| Compound | Space group | Case | Functional | Remark | Result | lab value |
|---|---|---|---|---|---|---|
| anatase (titania) | - | (101) facet | r2SCAN | - | specific surface energy 0.7 J/m^2 | TiO2 (anatase, I41/amd): mean surface energy 0.74 J/m² (anhydrous surface) |
| NiSi(BO3)2 | R-3, No. 148 | - | r²SCAN+U | - | E_form -2.5 eV per atom | - |
| benitoite-type BaSi4O9 | - | - | HSE06 | - | V/N 12 Å^3/atom | - |
| FeAlBP3O12 | P63 | temperature: 300 | HSE06 | without scattering by spins | direction-averaged LTC in the isotopically pure limit at 300 K (phonon BTE at the HSE06 level) 5.21 W/m-K | - |
| TiNbB4 | P6/mmm | - | r2SCAN | - | net spin moment 0.0 Bohr magnetons per atom | - |
| V5Si2P2 | Cmce | - | PBEsol | - | rigidity modulus 63 GPa; Young's modulus E 171 GPa | - |
| Y4Cu2Cd3 | P2/m, No. 10 | - | r2SCAN | - | clean-limit λL (r2SCAN, SOC-corrected where applicable) 70 nm; ξ0 (clean limit) 406 nm; λ⟨ω²⟩ (r2SCAN, with any SOC correction) 73 meV²; r2SCAN logarithmically averaged phonon energy ħω_log, with the spin-orbit coupling correction if any 9.4 meV | - |
| ReGa2Ge | P42/mnm, No. 136 | - | HSE06 | - | theoretical E_gap 0.7 eV | - |
| OsIr3Al4 | R-3m, No. 166 | - | the Boltzmann equation for a metal (r²SCAN, scaled by Ziman's formula, with PBEsol's spin-orbit correction) | - | ρph(77 K) from Ziman's formula (r2SCAN, with any SOC correction) 0.29 uOhm cm | - |
| TiWN2 | P4/mmm, No. 123 | - | r2SCAN | - | crystal density 10.96 g/cm³; decomposition energy (negative if stable) 321 meV atom⁻¹; N(EF) 0.50 per eV per atom | - |
| LaMoO3 | Pnma, No. 62 | gap: HSE06, wavelength: 589, thickness: 500 | r²SCAN+U with independent particles and HSE06's gap, at 589 nm | - | real part of the refractive index at 589 nm (provided the direct gap exceeds the photon energy) 2.44; birefringence at 589 nm (if below the direct band gap) 0.049 | - |
| HfZrN2 | I41/amd, No. 141 | - | r²SCAN with the coupling to phonons | - | r2SCAN Sommerfeld coefficient 5.27 mJ/(mol K²) | - |
| Ag2Ni3(TeO6)(TeO3) | P1, No. 1 | - | r²SCAN+U | - | theoretical minimum direct band gap 2.65 eV | - |
| WFeGe | F-43m, No. 216 | - | r2SCAN | - | V/N 15 Å^3/atom | - |
| La6CuCd | P-6, No. 174 | - | r2SCAN | - | E_form -0.1 eV per atom | - |
| (112)-oriented WCoB surface | Pnma, No. 62 | spin-unpolarized | r2SCAN | - | specific surface energy 3.5 J/m^2 | - |